MS2 predicts that a 2D sheet of ZrS2 (zirconium disulphide) (on the lattice of SnS2) has a calculated band-gap energy of 1.41 eV.